Computed values

GGA-PBEsol run on GaInNAs [P3m1], +1% biaxial strain in the (0001) plane finished: average volume per atom = 19.1 Å^3/atom